HSEsol predicts that Y2Mn2Ga (Cmmm) has a computed bandgap energy of 0.00 eV.

DFT (PBEsol) gives Zr$_{2}$Ni$_{2}$GeSi (P4mm) (fixed Nb$_{2}$Ni$_{2}$GeSi cell) a density of states N(E) averaged over approximately E$_{F}$ ± 0.2 eV of 0.573 states/eV per atom, a directionally averaged bare plasma frequency of 3.033 eV, an unscreened plasma energy in the basal plane of 2.993 eV, a ħω_p,c of 3.110 eV, an orientation-averaged ρλ product of 17.36 10⁻¹⁶ Ω m² and an ab-plane ρ × λ of 17.31 10⁻¹⁶ Ω m².

DFT (PBEsol) gives RbNaAsH (P3m1) (remark: doubtful) a static dielectric constant of 11.0.

AM05 predicts that Y$_{3}$LuO$_{8}$ (Cm) (remark: doubtful: it includes the strain energy of another functional's geometry) has an alloy formation enthalpy from the C2/m parent compounds YO$_{2}$ and LuO$_{2}$ of 1.434 meV/atom.

PBEsol+DMFT predicts that YTiIrZn (F$\bar{4}$3m) (fixed YScIrZn cell) has a largest persistent d-electron local moment in the paramagnet of 0.327 μ_B, a maximum instantaneous local moment of a d shell of 1.686 μ_B and a quasiparticle mass renormalisation of 1.229.

r2SCAN meta-GGA gives LaTaGe (P4/nmm) a heat of formation of -0.58 eV per atom.

DFT (PBEsol) predicts that LiCa$_{2}$AsO (P4/mmm) has a softest optical mode frequency at q = 0 (negative if unstable) of 108.1 cm-1.

GAM gives Sr$_{2}$HfPtO$_{6}$ (C2/m) (remark: doubtful) a m$_{h}$* (harmonic average over directions) of 3.705 m_0.

DFT (PBEsol) gives Pd$_{3}$Au (I4/mmm) (-2.25% equibiaxial strain in (100), other strain components zero) a density of states N(E) averaged over approximately E$_{F}$ ± 0.2 eV of 1.487 states/eV per atom, a mean magnitude of the group velocity on the Fermi surface of 2.594 10⁵ m/s, an energy relative to the unstrained structure of 20.88 meV/atom and an average in-plane stress (tensile positive) of -10.64 GPa.

PET-MAD-S 1.6 (machine-learned potential) gives NbRuCo$_{2}$ (P4/mmm) (shear strain of +4.5% between the [001] and [110] directions) a softest optical mode frequency at q = 0 (negative if unstable) of 143.1 cm-1.

GAM predicts that zinc-blende ZnSe (F$\bar{4}$3m) (uniaxial [111] strain of +3%, laterally clamped) has an energy relative to the unstrained structure of 5.636 meV/atom and a longitudinal stress in uniaxial tension (+) or compression (−) of 2.531 GPa.

HSE12 predicts that Zr8LiPdAg2 (I4/mmm) has a cell volume per atom of 20.9 Å³/atom.

r2SCAN meta-GGA predicts that zinc-blende BeSe (F-43m) (-1.6% biaxial strain in the (110) plane) has an energy relative to the unstrained structure of 5.309 meV/atom and an average in-plane stress (tensile positive) of -3.070 GPa.

optB86b-vdW gives orthorhombic Ba₄AsBr₄Cl (#71) (remark: doubtful) a m$_{h}$* (harmonic average over directions) of 0.857 m_0.

HSE06 hybrid DFT predicts that MgCdZn$_{4}$S$_{6}$ (Pmm2) has a computed minimum direct energy gap of 3.112 eV.

evGW@r2SCAN predicts that CsRbSn$_{2}$F$_{6}$ (Amm2) has a computed minimum direct energy gap of 5.260 eV.

SevenNet-l3i5 (machine-learned potential) gives Er$_{2}$BiTe (R$\bar{3}$m) (remark: without LO-TO splitting) an ω$_{max}$(Γ) of 102 cm-1.

HSE06 hybrid DFT predicts that BaPt$_{2}$Zn$_{2}$ (I4/mmm) (shear strain of +3.38% between the [100] and [001] directions) has a density of states N(E) averaged over approximately E$_{F}$ ± 0.2 eV of 0.275 states/eV per atom, an energy relative to the unstrained structure of 2.908 meV/atom and a shear stress component of 1.263 GPa.

HSE06 hybrid DFT predicts that stannite Cu2CdSiTe4 (I-42m) has a computed minimum direct energy gap of 1.315 eV.

DSH predicts that GaSbSe (Pm) has a computed bandgap energy of 1.79 eV.

DFT (PBEsol) gives CaMg$_{2}$Pd$_{3}$ (P4/mmm) (fixed CaMg$_{2}$Ag$_{3}$ cell) a softest optical mode frequency at q = 0 (negative if unstable) of 59.69 cm-1.

MS2 gives zinc-blende SiGe (+0.75% uniaxial strain parallel to [110]) an energy relative to the unstrained structure of 0.753 meV/atom and a longitudinal stress in uniaxial tension (+) or compression (−) of 1.185 GPa.

r2SCAN meta-GGA predicts that Hf$_{3}$ZrO$_{8}$ (P$\bar{4}$m2) ((100) biaxial strain, ε = -2.25%) has a softest optical mode frequency at q = 0 (negative if unstable) of -63.97 cm-1.

DFT-LDA predicts that Na$_{3}$ClBr$_{2}$ (P$\bar{3}$m1) has a Debye temperature Θ$_{D}$ from the average sound velocity of 252.0 K.